Computed values

Calculations on ZrMnAl5 (P4/mmm) with r²SCAN yield an average QTAIM atomic volume of Zr of 16.1 Å³, an average QTAIM atomic volume of Mn of 25.6 Å³ and an average QTAIM atomic volume of Al of 15.1 Å³.